DFT results

With DFT-PBEsol, we obtain for a neutral Li-on-Cd antisite in LiCdBO3 (P-6) (36-atom cell, from the pure elements) a defect formation energy of 0.01 eV.